DFT results

- ClLiO2 (Cmcm), under 2 GPa: evGW0@r²SCAN calculated VBM–CBM gap 6.67 eV
- Au2CuSbSe4 (I-4): HSE06 mean atomic volume 25.5 A^3/atom
- Ag3CuNi (Cm), under 16 GPa: r2SCAN a 8.308 Å, lattice parameter b 3.794 Å, c-axis lattice parameter 5.827 Å, crystallographic density D_x 11.08 g/cm3, average nearest-neighbor distance ⟨d_NN⟩ 2.594 Å, shortest bond length from Ni to its first coordination sphere 2.587 Å
- LaPdYZn (F-43m): PBEsol crystallographic density D_x 7.228 g/cm3, average nearest-neighbor distance ⟨d_NN⟩ 3.101 Å, a 7.161 Å, mean bond length between the Pd site and its 8 nearest neighbours 3.101 Å
- MoTaW2 (Immm), under 16 GPa: r2SCAN electronic density of states near the Fermi level (within about 0.2 eV) 0.358 states/eV per atom, average v_F 8.418 10⁵ m/s
- SnGe4 (R3m), +1.6% uniaxial strain along [0001], other dimensions held: revTPSS electronic density of states near the Fermi level (within about 0.2 eV) 0.055 states/eV per atom
- Cd2AgZn (Pm): r2SCAN longitudinal sound speed in the polycrystalline material 3.233 km s⁻¹, v_t (polycrystal) 1.239 km s⁻¹, Debye temperature from elastic constants 158.4 K
- Cl6GeK2Sr (R3): r2SCAN (remark: doubtful: two programs disagree under PBEsol) c-axis lattice parameter 18.71 Å
- Si3Ge2Sn (P3m1), -2.4% uniaxial strain along [0001]: LDA electronic density of states near the Fermi level (within about 0.2 eV) 0.052 states/eV per atom
- VCuAl (I4mm), on the lattice of TaCuAl: PBEsol electrical resistivity at 300 K 56.0 micro-ohm cm
- O8Si2TiZr (Imm2): r2SCAN mean atomic volume 9.7 A^3/atom
- MgCd2Zn2S5 (Imm2), +1% biaxial strain in the (001) plane: r2SCAN frequency of the lowest Γ-point optical mode (negative values denote imaginary frequencies) 44.63 cm-1
- D022 NbAl3 (I4/mmm), -1% uniaxial strain along [100]: r2SCAN electronic density of states near the Fermi level (within about 0.2 eV) 0.145 states/eV per atom, strain energy 1.118 meV/atom, axial stress under uniaxial loading (tensile positive) -2.283 GPa
- LaOSe (Cmce): r²SCAN+D3(BJ)-ATM mean atomic volume 20.8 A^3/atom
- AsKNa2 (Immm): r2SCAN mean atomic volume 24.7 A^3/atom
- Mg2SSe (P-4m2): M05 calculated VBM–CBM gap 5.32 eV
- AuBr3ClKRb (Pm): PET-MAD-S 1.6 (machine-learned potential) incompressibility 13 GPa
- Cd2SiS4 (I-42m), +3% uniaxial strain along [100], other dimensions held: r2SCAN average nearest-neighbor distance ⟨d_NN⟩ 2.257 Å, shortest bond length from Si to its first coordination sphere 2.134 Å, first-shell Si bond distance (max.) 2.134 Å
- Ca3Mg (P6_3/mmc): PET-OMAD-S (machine-learned potential) enthalpy of formation -0.02 eV per atom
- antiperovskite AlCTi3, (001) biaxial strain, ε_∥ = +2.4%, ε_⊥ = 0: PBEsol electronic density of states near the Fermi level (within about 0.2 eV) 0.647 states/eV per atom, strain energy 20.07 meV/atom, mean biaxial stress (tension positive) 8.818 GPa
- Ca3YLu2Ni6 (Cmmm): PBEsol calculated VBM–CBM gap 0.00 eV
- Cd2Mg3Te6Zn (P1): r2SCAN low-frequency dielectric constant 8.8
- Li2O (P42/mnm), -2.4% biaxial strain in the (110) plane: PBEsol strain energy 8.130 meV/atom, mean biaxial stress (tension positive) -5.413 GPa
- HfN4Ti2Zr (Cmmm): LDA mean atomic volume 10.4 A^3/atom